Formula, Symmetry, Method, Magnetic moment [μB/atom]
CaBiSc2O6, #146, r2SCAN, 0.0
NiCu, #187, r2SCAN, 0.0